Simulation summary

a mean-field microkinetic model on optB88-vdW//rev-vdW-DF2 (worse than guessing on published processes) run on thermal ALD of Cu on Cu(111) from Cu(P(CH3)3)Cp, then O2, then NH3, doses: 10 Pa for 2 s then 100 Pa for 10 s then 100 Pa for 10 s, with 5 s purges (remark: this model missed its lab check; the precursor already loosens a ligand as it lands; the model has no sink for the precursor's carbon, so any that stays limits growth; saturation is unsure, as dense layers rebuild the surface; no growth of Cu, with solid C favoured; that may be false, as this functional puts deposition too far uphill) finished: net Cu growth per cycle (100 °C) = 0.019 atoms/nm²